When Ni in solid solution in cubic ZrC (space group Fm-3m) (rich limits set by the pure elements or spontaneous vacancies, ignoring other compounds) is calculated with optB86b-vdW on r2SCAN geometries (remark: the same calculation in r2SCAN missed its lab check; this route is in doubt), the equilibrium activation energy for diffusion by the Zr vacancy mechanism, relative to its most stable site (Zr-rich limit) is 12.97 eV and the equilibrium activation energy Q for diffusion via Zr vacancies in the C-rich limit, measured from its lowest-energy site is 9.41 eV.
We ran PBEsol on r2SCAN geometries on dissolved Ni in ZrSi2 (space group Cmcm) (rich limits set by the pure elements or spontaneous vacancies, ignoring other compounds) (remark: the same calculation in r2SCAN missed its lab check) and found that its equilibrium activation energy for diffusion by the Zr vacancy mechanism, relative to its most stable site (Zr-rich limit) is 10.92 eV, its equilibrium activation energy Q for diffusion via Si vacancies in the Zr-rich limit, measured from its lowest-energy site is 1.36 eV, its equilibrium activation energy Q for diffusion via Zr vacancies in the Si-rich limit, measured from its lowest-energy site is 6.36 eV and its equilibrium activation energy for diffusion by the Si vacancy mechanism, relative to its most stable site (Si-rich limit) is 3.64 eV.
When Au in solid solution in hexagonal ZrB₂ (space group P6/mmm) (rich limits set by the pure elements or spontaneous vacancies, ignoring other compounds) is calculated with RPBE on r2SCAN geometries (remark: the same calculation in r2SCAN missed its lab check; may not be converged with the cell's size; this route is in doubt), the equilibrium activation energy for diffusion by the Zr vacancy mechanism, relative to its most stable site (Zr-rich limit) is 12.15 eV and the equilibrium activation energy Q for diffusion via Zr vacancies in the B-rich limit, measured from its lowest-energy site is 6.09 eV.